Simulation summary

Crystal, System, Theory, Remark, "Minimum removal energy over the sites sampled, any ligands coming from the surface [eV]"
"initially bare Si(100), with buckled dimers (p(2×2)), after adsorbing 5.1 H per nm²", "removal of one surface atom as SiH(g), 1.18 nm² cell", r²SCAN+rVV10, not checked against measurements; an upper bound, 6.74
initially clean Cu(111) after adsorption of 9.1 Cl atoms per nm², "removal of one surface atom as CuCl2(g), cell area 0.66 nm²", RPBE//r²SCAN+rVV10, not checked against measurements; an upper bound, -0.26